GGA-PBEsol run on carbon interstitial in the asymmetric 61.9° (1 -5 5)/(-7 -1 1) coincidence boundary (Σ17) of bcc molybdenum, rank 14 among 64 sites, lowest MLIP energy first, solute density 0.71 nm⁻² (remark: not checked against measurements) finished: segregation energy from its most stable site in bulk Mo (negative if bound) = -1.60 eV